zb-GaN:Be,Sn with Be on 4.17% and Sn on 4.17% of cation sites, σ = 0, single SQS configuration, Ga44Be2Sn2N48 by r²SCAN+rVV10 (remark: not checked against measurements) -> total energy difference with respect to the wurtzite phase 20.9 meV per formula unit